First-principles data

Pt<sub>3</sub>SSe<sub>5</sub> (P3m1), chromium substitutional on platinum (site 2 of 3), 1/12 substitution
functional: vdW-DF-C09
remark: doubtful: it includes the strain energy of another functional's geometry
substitution energy: -0.5 eV

WSiC<sub>2</sub> (P3m1), boron substitutional on carbon (next to 4 Si), 1/16 substitution
functional: PET-MAD-S 1.6 (machine-learned potential)
substitution energy: 1.6 eV

chalcopyrite InLiTe<sub>2</sub>, tin substitutional on indium, 1/8 substitution
functional: MACE-MPA-0 (machine-learned potential)
substitution energy: 0.6 eV

Cd<sub>3</sub>Mg<sub>2</sub>Te<sub>5</sub> (Cm), aluminum substitutional on cadmium (site 2 of 3), 1/9 substitution
functional: SevenNet-l3i5 (machine-learned potential)
substitution energy: 0.2 eV

SnGe<sub>5</sub>Si<sub>2</sub> (P3m1), antimony substitutional on tin, 1/4 substitution
functional: rSCAN
substitution energy: 0.5 eV

V (Im-3m), Ta substituting for V, 1 in 32
functional: PBE
substitution energy: 0.2 eV

Pt<sub>2</sub>S<sub>3</sub>Te (P3m1), nitrogen substitutional on sulfur (site 2 of 3), 1/12 substitution
functional: MS2
remark: doubtful: it includes the strain energy of another functional's geometry
substitution energy: 3.4 eV

marcasite-type RuSb2 (Pnnm), Cu substituting for Ru, 1 in 8
functional: PBEsol
remark: doubtful: it includes the strain energy of another functional's geometry
substitution energy: 1.2 eV

SrPdZnSi2 (I-4m2), Au substituting for Zn, 1 in 5
functional: PBE
substitution energy: -0.4 eV

trigonal W2SSeTe2 (#156), point defect Sb_Te (site 1 of 2), substituted fraction x = 1/8
functional: rev-vdW-DF2
substitution energy: 0.9 eV

OsNbLi<sub>2</sub>O<sub>6</sub> (R3), platinum substitutional on lithium (site 1 of 2), 1/8 substitution
functional: LDA
remark: doubtful
substitution energy: 5.7 eV

Ge7Sn (P3m1), Sb substituting for Ge (site 6 of 7), 1 in 28
functional: MACE-MPA-0 (machine-learned potential)
substitution energy: 0.3 eV

InB2N3 (P3m1), Ge substituting for In (site 2 of 2), 1 in 8
functional: LDA
remark: doubtful: it includes the strain energy of another functional's geometry
substitution energy: -2.2 eV

Bi<sub>3</sub>Sb<sub>3</sub>Se<sub>4</sub>Te<sub>5</sub> (P1), sulfur substitutional on selenium (site 3 of 4), 1/8 substitution
functional: PBE+D3(BJ)
substitution energy: 0.0 eV

C15 Pt<sub>2</sub>Ca, sodium substitutional on calcium, 1/8 substitution
functional: PBE
substitution energy: 1.3 eV

PtCaSi<sub>3</sub> (I4mm), strontium substitutional on calcium, 1/5 substitution
functional: PET-OMat-S (machine-learned potential)
substitution energy: 0.0 eV

KRbCl<sub>2</sub> (P4/mmm), strontium substitutional on potassium, 1/8 substitution
functional: AM05
substitution energy: 1.2 eV

SiSn (P3m1), gallium substitutional on silicon (next to 1 Si and 3 Sn), 1/12 substitution
functional: PET-OMat-S (machine-learned potential)
substitution energy: -0.1 eV

Si (P-1), P substituting for Si (site 2 of 4), 1 in 32
functional: SCAN
remark: doubtful: it includes the strain energy of another functional's geometry
substitution energy: 0.6 eV

NaKI<sub>2</sub> (R-3m), bromine substitutional on iodine, 1/14 substitution
functional: PET-OMat-S (machine-learned potential)
substitution energy: -0.5 eV

Al<sub>2</sub>InN<sub>3</sub> (P3m1), gallium substitutional on aluminum (site 2 of 4), 1/12 substitution
functional: PET-OMat-S+D3(BJ) (machine-learned potential)
substitution energy: 1.8 eV

WMoS2Se2 (P-3m1), Nb substituting for W, 1 in 6
functional: r2SCAN+D3(BJ)
substitution energy: -1.1 eV

PbF<sub>2</sub> (Immm), bismuth substitutional on lead, +1.6% (110) epitaxial strain, dopant fraction 1/8
functional: MACE-MPA-0 (machine-learned potential)
remark: doubtful
substitution energy: 1.2 eV

NbTa<sub>3</sub>S<sub>7</sub>Se (P3m1), chlorine substitutional on selenium, 1/4 substitution
functional: optB88-vdW
remark: doubtful: it includes the strain energy of another functional's geometry
substitution energy: -1.4 eV